Simulation summary

compound; symmetry; case; method; cell volume per atom [A^3/atom]
NiTiF₆; No. 162; -; r2SCAN+rVV10; 12.1
CaPt₂O₅; No. 2; non-spin-polarized; r2SCAN meta-GGA; 13.4
Cu₃RuO₅; No. 129; -; r2SCAN meta-GGA; 11.3
CsMoO₃F; No. 113; -; DFT (PBEsol); 16.3
LiFe₂₁O₃₂; No. 5; -; r2SCAN+U; 10.8
Cr₂RuS₅; No. 2; -; r2SCAN+rVV10; 16.0
SrGePN₃; No. 33; -; r2SCAN meta-GGA; 13.6
AuIn2Sn; P-3m1; -; DFT (PBEsol); 24.6
GeMoO₅; No. 85; -; r2SCAN meta-GGA; 12.5
LiMn3N; Pm-3m; -; r2SCAN meta-GGA; 12.5
PtGaSi2; Cmcm; -; r2SCAN meta-GGA; 17.7
CrRuO5; C2/c; -; HSE06+D3; 12.5
Ag₂HfGeO₅; No. 62; -; r2SCAN+rVV10; 12.0
InAlSe₂; No. 122; -; r2SCAN+rVV10; 27.1
Mn₄Co₈Ge₃P; No. 221; -; r2SCAN meta-GGA; 11.6
Sr3BiN; P63/mmc; -; r2SCAN meta-GGA; 28.9